First-principles data

r2SCAN ΔSCF on r2SCAN+rVV10 geometries gives a Zn atom (bonded to 2 C, and to Ru of the surface) of intact adsorbed ZnMe2 on (2×2)-O/Ru(0001) (0.25 ML, hcp hollow) (coverage 0.99 per nm²) (remark: not checked against measurements; at best metastable, as a reacted form is lower) a core-level Zn 2p3/2 binding-energy shift (relative to Zn bonded to 2 C in gaseous ZnMe2, after adding the adsorbate-free surface's work function) of -2.15 eV, an initial-state part of the Zn 2p3/2 shift (relative to Zn bonded to 2 C in gaseous ZnMe2, after adding the adsorbate-free surface's work function) of 0.53 eV and a final-state (screening) part of the Zn 2p3/2 shift (relative to Zn bonded to 2 C in gaseous ZnMe2, after adding the adsorbate-free surface's work function) of -2.68 eV.
ωB97M-V/SMD//B3LYP-D4 predicts that the aqueous cleavage of the Si-Si bond of Si(OH)3-SiH2PH2 (a cluster model of phosphorus-doped silicon) by HF2⁻ (3 further explicit waters, etchant at 1 mol/L, associative path) (remark: this method missed its lab check) has a Gibbs free energy of activation ΔG‡ at 25 °C for the greatest climb from the reactants or any previously reached minimum of 53.3 kJ/mol, a log10 of the per-bond transition state theory rate in s⁻¹ at 25 °C in 1 M etchant of 3.4 and a log_10 of the per-bond second-order Eyring rate constant (M⁻¹ s⁻¹) at 25 °C in the dilute limit of 3.4.
HSE06 hybrid DFT gives a Si dangling bond (backed by two O and one Si) with added Br near the interface of SiO2 on Si(110) (1.4 Å into the amorphous SiO2 from interface 1) (remark: one site in one model; the site was built around H, so may be tight; a lower structure may be missing; not checked against measurements) an E_bind of Br (isolated-atom reference, positive = stable against loss of the atom), same charge 0 with and without the atom of 3.15 eV, an E_b vs. free Br atom (E_F = E_V of Si, positive if bound) of 2.53 eV, a dissociation energy to release a free Br atom with the Fermi level at midgap of Si (positive if bound) of 3.09 eV and a binding energy relative to an isolated Br atom with the Fermi level at the Si conduction band minimum (positive = bound) of 3.15 eV.
HSE06 hybrid DFT gives a pair made of magnesium on the scandium site and nitrogen on the oxygen site in cubic scandium(III) oxide [Ia3̄, #206] (in its lowest form at each charge) (remark: the supercell may bias an open shell's anisotropy; not checked against measurements) a CTL (+3/+2) referenced to the valence band edge, cell volume changed hydrostatically by -1.5% of 1.202 eV, a CTL (+3/+2) referenced to the valence band edge, cell volume changed hydrostatically by +1.5% of 1.290 eV, a (+3/+2) transition level above the valence band maximum under -2% biaxial (001) in-plane strain, for the lowest-energy orientation of 1.036 eV, a (+3/+2) transition level above the valence band maximum under +2% biaxial (001) in-plane strain, for the lowest-energy orientation of 1.222 eV, a (+3/+2) charge transition level above the VBM at -1% strain under uniaxial stress along [110], most favorable defect orientation of 1.178 eV and a (+3/+2) charge transition level above the VBM at +1% strain under uniaxial stress along [110], most favorable defect orientation of 1.260 eV.
r2SCAN meta-GGA predicts that N diffusion along the Σ3 (111)[1-10] symmetric tilt grain boundary in bcc Ta (remark: this method missed its lab check) has an activation energy for migration of interstitial N along [11̄0] of 2.45 eV and an activation energy for migration of interstitial N along [112̄] of 2.45 eV.
r2SCAN meta-GGA gives zirconium on the magnesium site in rock salt magnesia (net spin 1 μB at charge +1 and 2 μB at charge 0) a generalized coordinate change ΔQ, charge states +1/0 of 1.10 amu^½ Å and a largest single-atom relaxation between charge states +1 and 0 of 0.11 Å.
HISS predicts that gold on the aluminum site in α-aluminium oxide (net spin 0 μB at charge +2 and 1 μB at charge +1) has a generalized coordinate change ΔQ, charge states +2/+1 of 1.58 amu^½ Å and a largest single-atom relaxation between charge states +2 and +1 of 0.17 Å.
optB88-vdW//rev-vdW-DF2 gives the splitting of surface-bound Si₂Cl₆ into surface-bound SiCl₂SiCl₃ and one chlorine adatom on the silicon/titanium-terminated (131) face of C54 TiSi₂ (a-axis shortest, c-axis longest) (remark: the same calculation in rev-vdW-DF2 missed its lab check; the saddle is mainly another motion than the bond's breaking) an activation energy from the adsorbed reactant of 0.12 eV and an apparent activation energy relative to the gas-phase reactant of -1.18 eV.